Simulation summary

Crystal  System  Theory  Remark  Binding energy to the surface (negative if bound) [eV]
NbCl5 adsorbed on the fluorinated α-Al2O3(0001) surface with a bridging F density of 15.3 nm⁻²  not dissociated, surface concentration 0.73E14 cm-2  ωB97M-V//r2SCAN+rVV10  not checked against measurements  -0.44